DFT results

According to r2SCAN molecular dynamics, one impact of a neutral 50 eV Ar atom on H-passivated Si(111) (one H per top Si) after 7.8 per nm² of H-to-F exchange (incident along the normal, on a line that passes 1.72 Å from F 1.6 Å above the top and 1.72 Å from Si at the top, slab at 0 K, depths below the host's highest atom, negative above it) (remark: one trajectory, not a mean) has a shortest projectile–atom distance in the 27.7 fs snapshot of 1.40 Å, a shortest projectile–atom distance in the 28.7 fs snapshot of 1.39 Å, a shortest projectile–atom distance in the 115.2 fs snapshot of 2.91 Å, a shortest projectile–atom distance in the 212.3 fs snapshot of 2.39 Å, a shortest projectile–atom distance in the 338.3 fs snapshot of 2.61 Å and a shortest projectile–atom distance in the 506.3 fs snapshot of 2.71 Å.